First-principles data

With r2SCAN+D3(BJ), we obtain for a 2D sheet of Ga2STe (P6_3mc, #186) (layer count 2) a calculated band gap of 0.83 eV.

Calculations on a neutral palladium-on-rhodium antisite (Pd_Rh) in Ga2LaPdRh (P4/nmm, #129) (30-atom cell, μi = μi(pure element)) with r²SCAN yield a defect formation energy of 0.22 eV.

Calculations on the (010) surface of LuNi (Pnma) (6.0 Å film) with r²SCAN yield a work function of 3.73 eV.

With r2SCAN+D3(BJ)-ATM, we obtain for tungsten hemicarbide (P-31m, #162) a density of states within about 0.4 eV of the Fermi level of 0.525 states/eV per atom.